Task: estimate the DFT-PBEsol result for a neutral Pt vacancy (site 1 of 3) in orthorhombic Y$_2$RhPt$_5$ in Pbam (simulation box of 32 atoms).
Answer: mean density of states in a window of roughly ±0.4 eV centred on E$_F$ 0.767 states/eV per atom

Q: What does DFT-HSE06 give for a neutral Sr vacancy in tetragonal SrMg$_2$PtIn in I4mm (simulation box of 25 atoms)?
A: The mean density of states in a window of roughly ±0.4 eV centred on E$_F$ is 0.406 states/eV per atom.